| crystal | symmetry | case | experiment | theory | remark | result |
|---|---|---|---|---|---|---|
| PtCo | Pm-3m, #221 | - | PtCo (CuAuI type, P4/mmm): ordered moment 1.6 μB (for Co, atomically ordered) | DFT (PBEsol) | - | density of states within about 0.2 eV of the Fermi level 1.711 states/eV per atom; mean Fermi velocity 2.299 10⁵ m/s; spin polarisation near the Fermi level -81.75 %; largest spin moment on one atom 1.886 μB |
| CuAgLi4P2 | R3m, #160 | - | - | DFT (PBE) | - | theoretical smallest direct gap 0.650 eV |
| Zn5S3Se2 | R3m, #160 | +3% biaxial strain parallel to (10-10) | - | MACE-MPA-0 (machine-learned potential) | - | volume 22 Å³/atom |
| zinc-blende SiGe | - | - | - | DFT (PBE) | - | Poisson's ratio (Hill average) 0.203; Vickers hardness (empirical estimate) 8.352 GPa; longitudinal speed of sound in a polycrystal 6.263 km/s; transverse speed of sound in a polycrystal 3.823 km/s; elastic Debye temperature 447.9 K |
| purple plague (AuAl2) | Fm-3m | on the lattice of AuGa2 | - | AM05+SOC | - | density of states within about 0.2 eV of the Fermi level 0.306 states/eV per atom; mean Fermi velocity 10.41 10⁵ m/s |
| CdHg2Te3 | Imm2 | +1.2% biaxial strain in the (001) plane | - | MACE-MPA-0 (machine-learned potential) | - | volume 37 Å³/atom |
| CuZnO2 | P21/m | - | - | DFT-LDA | doubtful: it includes the strain energy of another functional's geometry | energy of formation -1.2 eV/atom |
| tungsten digermanide | I4/mmm, #139 | - | - | MACE-MPA-0 (machine-learned potential) | - | volume 15 Å³/atom |
| molybdenum ditelluride | - | two-dimensional (2D) nanosheet, -0.8% in-plane uniaxial strain perpendicular to the shortest lattice vector | - | DFT (PBEsol) | - | hole mass (harmonic mean over directions) 0.704 m_e; energy relative to the unstrained cell 0.672 meV/atom; uniaxial stress, positive in tension -0.718 N/m |
| ZnCdS2 | P3m1, #156 | - | - | DFT (PBE) | - | theoretical smallest direct gap 1.448 eV |
| tin triphosphide | R-3m, #166 | ε = +4.5% along [0001], all other strain components zero | - | DFT (PBE) | - | lowest optical phonon at the zone centre (negative if imaginary) 72.39 cm⁻¹ |
| PtZrAs2Cl2 | P2/m, #10 | at 1.5 GPa | - | r²SCAN+D3(BJ) | - | longest distance from Cl to its first shell of neighbours 2.551 Å; change in volume -2.736 % |
| GeTiO4 | P6_3mc, #186 | - | - | DFT (PBEsol) | - | lowest optical phonon at the zone centre (negative if imaginary) -50.23 cm⁻¹; mean electronic relative permittivity 2.652; long-wavelength refractive index (mean over directions) 1.628; birefringence (extraordinary less ordinary index) 0.003 |
| Cd2STe | P3m1 | - | - | HSEsol | - | theoretical band gap 0.8 eV |
| GaInN2 | P3m1, #156 | P3m1 configuration, 50% heteroatomic pairs | - | DFT-LDA | - | lattice constant a 3.324 Å; lattice constant c 10.92 Å; density 6.755 g/cm³; mean distance to the nearest neighbour 1.976 Å |
| TaSi | P6_3/mmc, #194 | - | - | DFT (r2SCAN) | doubtful | mean Fermi velocity 4.070 10⁵ m/s |
| TiZrHfN3 | C2/m, #12 | -0.5% biaxial strain parallel to (001) | - | TPSS | - | density of states within about 0.4 eV of the Fermi level 0.314 states/eV per atom |
| Fe2SrP4O14 | P-1, #2 | -3% biaxial strain parallel to (001) | - | rSCAN | not the ground state; doubtful | hole mass (harmonic mean over directions) 1.570 m_e |
| AlFe3YSi | P6_3/mmc, #194 | - | - | DFT (PBE) | - | density of states within about 0.4 eV of the Fermi level 0.767 states/eV per atom; spin polarisation near the Fermi level -39.32 %; largest spin moment on one atom 1.732 μB |
| VHf4C5 | R-3m, #166 | - | - | DFT (PBEsol) | - | volume 12 Å³/atom |
| Zn5SSe3Te | Imm2, #44 | +0.8% biaxial strain parallel to (001) | - | RPBE | - | volume 26 Å³/atom |
| PbSi2C2Sn | Imm2, #44 | - | - | MACE-MPA-0 (machine-learned potential) | without LO-TO splitting | top optical phonon 705 cm-1 |
| NiFeBP | Pm, #6 | at 6 GPa | - | DFT (PBEsol) | - | density of states within about 0.2 eV of the Fermi level 0.557 states/eV per atom |
| CdMgTe2 | P3m1, #156 | - | - | DFT (PBE) | - | volume 35 Å³/atom |
| LiAlH4 | P-43m | -0.75% biaxial strain in the (110) plane | - | DFT (PBEsol) | - | static permittivity 13 |
| Mg3CdS2Se2 | P3m1, #156 | at 8 GPa | - | DFT (r2SCAN) | - | volume 22 Å³/atom |
| ZnSiN2 | P3m1 | - | - | vdW-DF-cx | - | mean electron mass 0.23 m_e |
| Zn2SSe | R3m, #160 | - | - | DFT (PBEsol) | - | volume 21 Å³/atom |
| BiBa4As | Cmcm, #63 | +1.5% biaxial strain parallel to (100) | - | WC | - | theoretical band gap 0.0 eV |
| Mn2FeNi | P2/m | -0.8% biaxial strain in the (001) plane | - | CHGNet 0.3.0 (machine-learned potential) | - | volume 11 Å³/atom |
| Ta2Si3C5 | R3m, #160 | - | - | MACE-MPA-0 (machine-learned potential) | without LO-TO splitting | top optical phonon 776 cm-1 |
| MoTiSe3Te | - | sheet | - | WC | doubtful | work function 4.6 eV |